DFT results

formula  symmetry  method  transverse speed of sound in a polycrystal [km/s]  elastic Debye temperature [K]
Zn2SnGeO6  R3  SevenNet-0 (machine-learned potential)  2.171  328.1
CdIn2Se2S2  C2  MACE-MPA-0+D3(BJ) (machine-learned potential)  1.792  198.6